Calculated properties

formula & space group & method & result \\
\hline
LaY4P5 & Immm & r²SCAN & imaginary part of the interband dielectric function at 3 eV 8.9; imaginary part of the interband dielectric function at 5 eV 9.1 \\
MoNiPt & Imm2 & r²SCAN & N(E_F) with SOC 0.64 per eV per atom \\
C3H9N3O3 & P-1 & r2SCAN+rVV10 & CBM effective mass 5.70 mₑ \\
V2Te3 & C2/m & r2SCAN+rVV10 & formation energy from the elements -0.54 eV atom⁻¹ \\
K4TlMn3Br12 & Im-3m & r2SCAN+U+rVV10 & manganese 3d band centre (filled states only, valence band top at zero) -3.77 eV; Br 4p orbital occupancy per atom 5.6; bromine 4p band centre (filled states only, valence band top at zero) -2.32 eV \\
CaPd7Au4 & P-1 & r²SCAN & Pd 4d orbital occupancy per atom 9.5; occupied Pd 4d band center relative to the Fermi level -2.09 eV; Au 5d orbital occupancy per atom 9.7; occupied Au 5d band center relative to the Fermi level -4.04 eV \\
Zr4NbRh3 & P4/mmm & r²SCAN & N_4d(E_F) of Zr in states/(eV·Zr atom) 0.65; N_4d(E_F) of Nb in states/(eV·Nb atom) 1.29; N_4d(E_F) of Rh in states/(eV·Rh atom) 0.45 \\
NbPt6Al & P4/mmm & r²SCAN & DOS at the Fermi level 0.21 per eV per atom \\
GaSb & P42/mnm & r2SCAN+rVV10 & Ga 4s orbital occupancy per atom 1.2; gallium 4s band centre (filled states only, valence band top at zero) -6.97 eV; Ga 4p orbital occupancy per atom 2.0; Sb 5s orbital occupancy per atom 1.4; antimony 5s band centre (filled states only, valence band top at zero) -9.65 eV; Sb 5p orbital occupancy per atom 3.4 \\
K2Ni(C4O2S2)2·2H2O & P2_1/c & r2SCAN+rVV10 shifted to the HSE06 gap & computed onset–gap separation (E_onset − E_gap) 0.13 eV; direct absorption edge (α = 10 μm⁻¹) 3.47 eV; coefficient of direct absorption for 589 nm light 0.00 per μm; ideal PCE at 0.5 μm absorber thickness (direct transitions only) 3.7 % \\
Cs2KSmCl6 & Fm-3m & r2SCAN+rVV10 & principal EFG component V_zz at the Cs site 0.00 ×10²¹ V/m²; principal EFG component V_zz at the K site 0.00 ×10²¹ V/m²; principal EFG component V_zz at the Sm site 0.00 ×10²¹ V/m²; principal EFG component V_zz at the Cl site 1.31 ×10²¹ V/m²; chlorine electric field gradient (EFG) asymmetry parameter 0.00; magnitude of the Cl quadrupole coupling constant 2.59 MHz \\
Sc3Ru3Ga2B & P-62m & r²SCAN & reflectivity at 450 nm 46 %; reflectivity at 550 nm 47 %; reflectivity at 633 nm 53 %; reflectivity at 650 nm 54 % \\
Rb3Mg2Cl7 & I4/mmm & r2SCAN+rVV10 & electron density-of-states effective mass 0.43 mₑ; effective conduction band density of states (300 K) 7.1e+18 cm^-3; energy separation between the two lowest conduction bands 0.51 eV; effective hole mass 5.2 mₑ; hole density-of-states effective mass 8.9 mₑ; effective DOS N_v (T = 300 K) 6.7e+20 cm^-3 \\
strontium hexafluorosilicate & Fm-3m & r²SCAN & VB1–VB2 splitting 0.00 eV \\
RbBaScSi3O9 & P2_1/c & r²SCAN & Rb 4p orbital occupancy per atom 6.0; rubidium 4p band centre (filled states only, valence band top at zero) -8.79 eV; Ba 5p orbital occupancy per atom 5.9; barium 5p band centre (filled states only, valence band top at zero) -10.45 eV; Sc 3d orbital occupancy per atom 1.1; scandium 3d band centre (filled states only, valence band top at zero) -2.42 eV \\
VFeCoNi & Pmmm & r²SCAN & imaginary part of the interband dielectric function at 0.5 eV 42; imaginary part of the interband dielectric function at 0.75 eV 35; imaginary part of the interband dielectric function at 1 eV 28; imaginary part of the interband dielectric function at 1.25 eV 34; imaginary part of the interband dielectric function at 1.5 eV 41; imaginary part of the interband dielectric function at 2 eV 48 \\